DFT results

HSE predicts that ordered PbZnS1.5Se0.5 [R3m] has a theoretical VBM–CBM gap of 1.31 eV. PBE0 predicts that Cu2MgSiO4 [C2/m] has a theoretical VBM–CBM gap of 3.53 eV. DSH predicts that As1 Br2 Ca3 F1 [P4/mmm] has a theoretical VBM–CBM gap of 3.57 eV. r²SCAN gives Co1 Cu10 Ni1 [C2/m] a theoretical VBM–CBM gap of 0.00 eV. HISS gives F6 In2 Ti1 [C2/m] a theoretical VBM–CBM gap of 2.30 eV. HSE predicts that Ti3Au2In [P4/mmm] has a theoretical VBM–CBM gap of 0.00 eV. optB88-vdW predicts that B1 In2 N4 Sc1 [C2/m] has a theoretical VBM–CBM gap of 0.39 eV. rVV10 predicts that ordered BCl1.5I1.5 [Pm] (pressurized to 3 GPa) has a theoretical VBM–CBM gap of 2.36 eV. evGW0@r²SCAN predicts that Mg1 P2 Zn2 [P-3m1] has a theoretical VBM–CBM gap of 1.38 eV. GW (G0W0 from HSE06) gives Ag1 Al1 Br1 Cl3 [P1] a theoretical VBM–CBM gap of 6.46 eV. HSEsol+SOC gives Ag1 Au1 In1 Pd1 [Pmmm] a theoretical VBM–CBM gap of 0.00 eV. r²SCAN gives SrMg2P2 [P-3m1] a theoretical VBM–CBM gap of 1.81 eV. HSE gives Ge1 Mn4 Pd4 [I4/mmm] (in the Ag4Pd4Ge lattice) a theoretical VBM–CBM gap of 0.00 eV. HSE gives TaRhP [P-62m] a theoretical VBM–CBM gap of 0.00 eV. In experiments on TaRhP (C37 (Co2Si type), Pnma), the band gap is 0 eV (a metal, no gap). HSE predicts that CsCl-type iron monosilicide (under biaxial strain of +1% in the (111) plane) has a theoretical VBM–CBM gap of 0.00 eV. When FeSi (cubic) is measured, the band gap is 0.06 eV (approximate, at or below 100 K; gap disappears on warming). HSE12+SOC gives F2 Lu2 O1 Se1 [R-3m] (under biaxial strain of -2% in the (11-20) plane) a theoretical VBM–CBM gap of 4.11 eV.